Simulation summary

| Compound | Space group | Theory | Long-wavelength index of refraction from dynamical mean-field theory | measured |
|---|---|---|---|---|
| LTT La$_2$NiO$_4$ | - | r2SCAN+DMFT at 600 K with no U on the anions, paramagnetic, at long wavelengths | 2.19 | - |
| BiFeO$_3$ (bismuth iron oxide) | P4mm | PBEsol+DMFT at 600 K with no U on the anions, paramagnetic, at long wavelengths | 2.46 | BiFeO3 (R3c): refractive index = 2.6 (film, at 635 nm, approximate, on quartz, grown at 700 °C, transmission) |